| Crystal | Space group | System | Method | Remark | Result |
|---|---|---|---|---|---|
| wurtzite GaN co-doped with Sr (4.17% of cation sites) and Sn (4.17% of cation sites) | - | σ = 0, monodomain, single SQS configuration, Ga44Sr2Sn2N48 | DFT (LDA) | the same calculation in r2SCAN+rVV10 missed its lab check | piezoelectric tensor component d33 3.4 pm/V; piezoelectric tensor component d31 -1.8 pm/V; piezoelectric tensor component d15 -4.1 pm/V; clamped-film piezoelectric coefficient d33,f along c 2.41 pm/V |
| bare molybdenum(110) | - | Mo(CO)6 adsorbed on a full inhibitor layer of hexanethiol (bound by HexSH → C6H13* + S* + ½ H2; 2.6 per nm²), less one molecule per cell,, A = 1.54 nm² per cell | rev-vdW-DF2//r2SCAN+rVV10 | not checked against measurements; the adsorbed molecule has taken so much charge that it has all but reacted | E_ads of the molecule (negative = bound) -4.43 eV |
| the gas-phase dissociative electron attachment e⁻ + TaBr → Ta⁻ + Br | - | - | CCSD(T)//ωB97X-D3(BJ) | not checked against measurements; includes a large, rough spin-orbit shift; a ground state's spin is unsure; an atom's spin-orbit lowering may be too small | thermodynamic threshold (T = 0 K) 3.59 eV |
| amorphous In-Ga-Zn oxide (In:Ga:Zn = 3:1:2) | - | In atom (bonded to 5 O; 3.75 Å from the defect) at an O vacancy (charge +2; the missing O was bonded to 1 In and 3 Zn; nearest metals Zn at 2.2 Å, In at 2.3 Å, Zn at 2.5 Å, Zn at 2.5 Å and Zn at 3.4 Å) | DFT-r2SCAN | not checked against measurements; a learned potential made the glass; without the cell's charged background, about 0.2 eV higher per unit of positive charge; with the core hole its sign may differ | initial-state ΔBE(In 1s) vs. the In mean in the defect-free film 0.38 eV; In 1s binding energy shift in the initial-state approximation, relative to the same atom without the defect 0.19 eV |
| gas-phase reaction Hf(iBu)(NMe2)3 → Hf(NMe2)3 + iBu | - | - | PBE0-D3(BJ) | not checked against measurements | BDE at 298 K 305.3 kJ/mol; entropy change of the reaction at 298 K and 1 bar 197 J/(mol K) |
| amorphous InGaZnO4 with 6.9 OH per nm² | - | reaction O-ZnEt* + H2O → O-Zn(OH)* + C2H6 (co-reactant's ligand exchange; following O-H* + ZnEt2 → O-ZnEt* + C2H6; the grafted Zn is bonded to two O of the surface), 1.16 nm² cell | transition-state theory on HSE06-D3(BJ)//r2SCAN+rVV10 | r2SCAN+rVV10 missed its lab check on barriers; one patch of a glass that a learned potential made; the barrier may be largely the molecule's release from another site | log10(k/s⁻¹) from the adsorbed state at 300 °C 0.0; log10(k/s⁻¹) from the adsorbed state at 400 °C 1.8 |
| free-standing Hf0.5Zr0.5O2 slab (parent phase: polar orthorhombic Pca21, orientation: (011), cation layers: 8) | - | polarization along the c axis, alternating Hf/Zr layers, coverage of 4 H2O per 37 Å² on each surface | r2SCAN on r2SCAN+rVV10 geometries | not checked against measurements | E_rel of the parent crystal (reference: bulk monoclinic P21/c) 54.6 meV per cation |
| diamond cubic Si | Fd-3m | S on Si's site next to interstitial Ni, net spin 1 μB at charge +1 and 0 μB at charge 0, in a metastable form at charge +1 | DFT-r2SCAN | it has rearranged away from the named sites; this method missed its lab check | (+1/0) defect level above the top of the valence band 0.23 eV; (+1/0) defect level below the bottom of the conduction band 0.54 eV |
| bare CoSi2(111) slab whose topmost trilayer is Si–Co–Si | - | surface Co atom (bonded to 7 Si, and to Ga of the adsorbate; 0.6 Å below the adsorbate-free surface's top heavy atom) beside reacted GaEt3 (split into C4H10Ga (on Co and Si) and C2H5 (on Si)), surface coverage 0.91 nm⁻² | r2SCAN ΔSCF on r2SCAN+rVV10 geometries | its lab check passed, but had no case like this; its calibration, in a metal, may not carry over; other products may be lower | Co 2p3/2 binding energy (referenced to the Fermi level, calibrated to one measured line) 778.33 eV |
| a-Si3N4 with 4.3 NH2/nm² and 4.3 NH/nm² | - | reaction N-H* + Ru(tmm)(CO)3 → N-Ru(CO)3(tmm·H)* (Ru(tmm)(CO)3 = tricarbonyl(trimethylenemethane)ruthenium) at a full inhibitor layer of butanoic acid (bound by nPrCOOH + NH2* → C4H7O2* + NH3; 4.3 per nm²), lateral cell area 1.16 nm², under 10 Pa of gas | transition-state theory on HSE06-D3(BJ)//r2SCAN+rVV10 | not checked against measurements; from a constrained structure, not a true saddle; its edge-sharing tetrahedra may be unusually reactive; one patch of a glass that a learned potential made; the product can fall back, so it assumes a further step that takes 1 s; the slab has a lower form; the true top may be higher; with estimated vibrations | log10 of the net rate per site in s⁻¹ at 150 °C, ignoring competing reactions -36.3; log10 of the net rate per site in s⁻¹ at 250 °C, ignoring competing reactions -32.0; log10 of the net rate per site in s⁻¹ at 350 °C, ignoring competing reactions -29.0 |
| first transition state in the aqueous cleavage of the Si-C bond of Si(OSiH3)(OH)2-CH3 (a cluster model of a low-k organosilicate) by HF | - | 3 further explicit waters, etchant at 1 mol/L, associative path; at this point: Si-F forms and 4 H transfers | ωB97M-V/SMD//B3LYP-D4 | - | Si–C(leaving group) Wiberg bond index 0.80; IAO partial charge of the central Si 1.82 e; leaving C atom charge (IAO) -0.93 e; Wiberg index for the partially formed Si-F bond 0.15 |
| Al in place of one Si atom 5.4 Å below the Si-terminated C49-TiSi2(021) surface | - | axes a < c < b | rev-vdW-DF2 | this method missed its lab check on pure metals; the real surface would probably be partly covered by its own adatoms | Al_Si defect formation energy with chemical potentials from solid Al and solid Si 0.35 eV |
| gas-phase reaction SiF4 + H2S → SiF3(SH) + HF | - | - | ωB97M(2)//PBE0-D3(BJ) | not checked against measurements | ΔH(298 K) of reaction 89.8 kJ/mol |
| gaseous Al(OiPr)2 | - | name: diisopropoxoaluminium | binary-encounter-Bethe (BEB) theory on Hartree-Fock orbitals with an ωB97M-V threshold | not checked against measurements | total cross section for ionization by electron impact at 50 eV 19.7 Å²; total cross section for ionization by electron impact at 70 eV 21.2 Å²; total cross section for ionization by electron impact at 100 eV 20.8 Å²; total cross section for ionization by electron impact at 200 eV 16.8 Å²; total cross section for ionization by electron impact at 500 eV 9.92 Å²; total cross section for ionization by electron impact at 1000 eV 6.04 Å² |
| dried a-SiO2 substrate with strained Si exposed at the surface and free OH at 1.4 groups/nm² | - | reaction O-H* + AsH3 → O-AsH2* + H2, lateral cell area 1.45 nm², under 10 Pa of gas | transition-state theory on rev-vdW-DF2//r2SCAN+rVV10 | this method missed its lab check on sticking probabilities; one patch of a glass that a learned potential made; the slab has a lower form; with estimated vibrations | log10 of the net rate per site in s⁻¹ at 150 °C, ignoring competing reactions -22.5; log10 of the net rate per site in s⁻¹ at 250 °C, ignoring competing reactions -17.9; log10 of the net rate per site in s⁻¹ at 350 °C, ignoring competing reactions -14.8; log10 of the net rate per site in s⁻¹ at 450 °C, ignoring competing reactions -12.5 |
| reaction 3 Mo(CO)6(g) + 2 SiH2Cl2(g) → Mo3Si(s) + SiCl4(g) + 18 CO(g) + 2 H2(g) | - | - | CCSD(T) with measured sublimation enthalpies and rev-vdW-DF2's formation energy of the solid | - | ΔH_298K for the reaction 6.20 eV |